Computed values

At the rev-vdW-DF2 level, the N2O adsorbate on the Ir(111) slab with a pre-existing adlayer of 1.9 Cp rings/nm² (cell cross-section 1.61 nm^2) (remark: the layer rearranges into a lower form than its reference) shows a net Bader charge on the adsorbate of -0.79 e, a work function change on adsorption of 0.30 eV and a highest harmonic wavenumber of the adsorbate of 1497 cm-1.
According to rev-vdW-DF2, CCF3_ads on rhodium (100) has a net Bader charge on the adsorbate of -0.58 e, a work function change on adsorption (one adsorbate per 1.16 nm²) of 0.36 eV and a highest harmonic wavenumber of the adsorbate of 1128 cm-1.
According to rev-vdW-DF2, CH3O adsorbed on (10-15)-oriented Ru precovered with ethylbenzene at 1.8 × 10¹⁴ molecules/cm² (1.69 nm² cell, PhEt: ethylbenzene) has a net Bader charge on the adsorbate of -0.52 e, a work function change on adsorption of -0.10 eV and a highest harmonic wavenumber of the adsorbate of 2956 cm-1.